DFT results

HfZrGe2O8 [Cm, No. 8] was studied in r²SCAN, where its static dielectric constant equals 12.4.
Within PBEsol, Sc2AlGaN4 [Pmmm, No. 47] is found to have a volume of 10.2 Å³/atom.